Computed values

hybrid DFT (HSE06) predicts that lanthanum orthoborate (#15) has a calculated minimum direct energy gap of 6.68 eV.
hybrid DFT (HSE06) gives Y2ZrO5 (#62) a calculated minimum direct energy gap of 5.19 eV.